{"formula": "Zr3TaSi2", "sg": "Fmm2", "xc": "r²SCAN", "cell volume per atom [Å3/atom]": 18.4}
{"formula": "Cr2RuIr9", "sg": "P4/mmm", "xc": "r²SCAN", "electronic DOS at the Fermi energy [per eV per atom]": 0.76}
{"formula": "Co3Mn3Sn2O16", "sg": "Cm", "xc": "r2SCAN+U", "CBM effective mass [m₀]": 11.00}
{"formula": "Sc2Co12P7", "sg": "P-6", "xc": "r²SCAN", "Sc 3d electron count per atom (filled states)": 2.0, "barycentre of the filled part of the Sc 3d band referenced to the Fermi energy [eV]": -2.96, "Co 3d electron count per atom (filled states)": 7.9, "barycentre of the filled part of the Co 3d band referenced to the Fermi energy [eV]": -2.33, "P 3p electron count per atom (filled states)": 3.8, "barycentre of the filled part of the P 3p band referenced to the Fermi energy [eV]": -5.63}
{"formula": "KCdSbBr6", "sg": "P312", "xc": "HSE", "theoretical energy gap [eV]": 3.65}
{"formula": "RbOsH2Br8", "sg": "P-1", "xc": "r2SCAN+rVV10", "CBM effective mass [m₀]": 4.30}
{"formula": "Ca3In2As4", "sg": "C2/c", "xc": "r2SCAN+rVV10", "energy separation between the two highest valence bands [eV]": 0.40}
{"formula": "Na3MnSiO4(CO3)", "sg": "P21/m", "xc": "r2SCAN+U", "theoretical energy gap [eV]": 1.83}
{"formula": "Sc6CuSe2", "sg": "P-62m", "xc": "r²SCAN", "principal EFG component V_zz at the Cu site [×10²¹ V/m²]": 6.39, "(V_xx − V_yy)/V_zz at the Cu site": 0.00, "modulus of the copper nuclear quadrupole coupling e²Qq/h [MHz]": 34.0, "highest NQR transition frequency for Cu [MHz]": 17.0, "principal EFG component V_zz at the Se site [×10²¹ V/m²]": -5.20, "(V_xx − V_yy)/V_zz at the Se site": 0.00}
{"formula": "Mn2WAl", "sg": "Fm-3m", "xc": "r²SCAN", "compression modulus [GPa]": 150}
{"formula": "ZnInAlO4", "sg": "Cmcm", "xc": "r2SCAN shifted to the HSE06 gap", "static index of refraction (electronic only)": 1.84, "high-frequency dielectric constant ε_∞": 3.39, "real part of the complex refractive index at 589 nm": 1.87, "Δn (long-wavelength limit)": 0.031, "Δn at 589 nm": 0.028, "Abbe number V_d": 37}
{"formula": "Ag2GaCl6", "sg": "C2/c", "xc": "r2SCAN+rVV10", "barycentre of the filled part of the Cl 3p band referenced to the Fermi energy [eV]": -2.78}